| Crystal | Symmetry | Method | Average Bader volume per Ba atom [Å^3] | Average Bader volume per Hf atom [Å^3] | Average Bader volume per S atom [Å^3] |
|---|---|---|---|---|---|
| tetragonal BaHfS3 | P4/mbm | DFT-r2SCAN | 26.7 | 12.1 | 28.2 |